{"formula": "Na3Mg2PaTe6", "sg": "C2/m", "xc": "r2SCAN+rVV10", "occupied Te 5p band center relative to the valence band maximum [eV]": -1.54}
{"formula": "InCdCl₃", "sg": "Pnma", "xc": "r2SCAN+rVV10", "occupied Cl 3p band center relative to the valence band maximum [eV]": -3.08}
{"formula": "AcK₃Br₆", "sg": "P2₁/c", "xc": "r2SCAN+rVV10", "occupied Br 4p band center relative to the valence band maximum [eV]": -0.71}
{"formula": "ErKTe₂", "sg": "R3̄m", "xc": "r2SCAN+rVV10", "occupied Te 5p band center relative to the valence band maximum [eV]": -1.81}
{"formula": "ScAgRb₂I₆", "sg": "Fm3̄m", "xc": "r2SCAN+rVV10", "occupied I 5p band center relative to the valence band maximum [eV]": -1.53}
{"formula": "TlAgTiBr6", "sg": "P312", "xc": "r2SCAN+rVV10", "occupied Ti 3d band center relative to the valence band maximum [eV]": -3.27, "4p orbital population per Br atom (occupied states)": 5.4, "occupied Br 4p band center relative to the valence band maximum [eV]": -2.62}
{"formula": "YKCs₂Br₆", "sg": "P2₁/c", "xc": "r2SCAN+rVV10", "occupied Br 4p band center relative to the valence band maximum [eV]": -0.82}
{"formula": "CsBiHg2Br8", "sg": "P-1", "xc": "r2SCAN+rVV10", "occupied Hg 5d band center relative to the valence band maximum [eV]": -5.78, "4p orbital population per Br atom (occupied states)": 5.5, "occupied Br 4p band center relative to the valence band maximum [eV]": -1.57}
{"formula": "Cu₆La₄CaS₁₀", "sg": "P1̄", "xc": "r2SCAN", "occupied S 3p band center relative to the valence band maximum [eV]": -3.43}
{"formula": "AgSrSbTe₃", "sg": "P2₁/m", "xc": "r2SCAN+rVV10", "occupied Te 5s band center relative to the valence band maximum [eV]": -10.97, "5p orbital population per Te atom (occupied states)": 4.7, "occupied Te 5p band center relative to the valence band maximum [eV]": -2.38}
{"formula": "SnKFrS₃", "sg": "C2/m", "xc": "r2SCAN+rVV10", "occupied S 3p band center relative to the valence band maximum [eV]": -1.22}
{"formula": "Mn₂PbCsCl₈", "sg": "P3̄", "xc": "r2SCAN+U+rVV10", "occupied Mn 3d band center relative to the valence band maximum [eV]": -2.69, "3p orbital population per Cl atom (occupied states)": 5.5, "occupied Cl 3p band center relative to the valence band maximum [eV]": -2.03}
{"formula": "Rb2KScBr6", "sg": "P21/c", "xc": "r2SCAN+rVV10", "occupied Br 4p band center relative to the valence band maximum [eV]": -0.95}
{"formula": "Fe₂TlNaCl₈", "sg": "C2/m", "xc": "r2SCAN+U+rVV10", "occupied Cl 3p band center relative to the valence band maximum [eV]": -1.50}
{"formula": "TlK₃Cl₄", "sg": "I4/mmm", "xc": "r2SCAN+rVV10", "occupied Cl 3p band center relative to the valence band maximum [eV]": -2.18}
{"formula": "RbPHS₃", "sg": "C2/m", "xc": "r2SCAN", "occupied S 3p band center relative to the valence band maximum [eV]": -2.25}
{"formula": "CeBa₃Te₇", "sg": "Imm2", "xc": "r2SCAN+rVV10", "occupied Te 5s band center relative to the valence band maximum [eV]": -10.13, "5p orbital population per Te atom (occupied states)": 4.7, "occupied Te 5p band center relative to the valence band maximum [eV]": -1.72}
{"formula": "KCoNp2S4", "sg": "Cmcm", "xc": "r2SCAN", "occupied Np 5f band center relative to the valence band maximum [eV]": -0.55, "3p orbital population per S atom (occupied states)": 4.7, "occupied S 3p band center relative to the valence band maximum [eV]": -3.73}
{"formula": "URb₂Se₂Br₂", "sg": "I4/mmm", "xc": "r2SCAN+rVV10", "occupied Se 4p band center relative to the valence band maximum [eV]": -2.15, "4p orbital population per Br atom (occupied states)": 5.5, "occupied Br 4p band center relative to the valence band maximum [eV]": -3.13}
{"formula": "Np₃CdRb₂S₈", "sg": "Cm", "xc": "r2SCAN+rVV10", "occupied Np 5f band center relative to the valence band maximum [eV]": -0.79, "3p orbital population per S atom (occupied states)": 4.6, "occupied S 3p band center relative to the valence band maximum [eV]": -2.04}
{"formula": "PaCa₂K₃S₆", "sg": "C2/m", "xc": "r2SCAN+rVV10", "occupied S 3p band center relative to the valence band maximum [eV]": -1.00}
{"formula": "PbAgCl₃", "sg": "Cm", "xc": "r2SCAN+rVV10", "occupied Cl 3p band center relative to the valence band maximum [eV]": -2.71}
{"formula": "Al₂AgRbCl₈", "sg": "P3̄", "xc": "r2SCAN+rVV10", "occupied Cl 3p band center relative to the valence band maximum [eV]": -2.47}
{"formula": "InMgCsAs₂", "sg": "C2/m", "xc": "r2SCAN+rVV10", "occupied As 4s band center relative to the valence band maximum [eV]": -9.89, "4p orbital population per As atom (occupied states)": 4.3, "occupied As 4p band center relative to the valence band maximum [eV]": -1.66}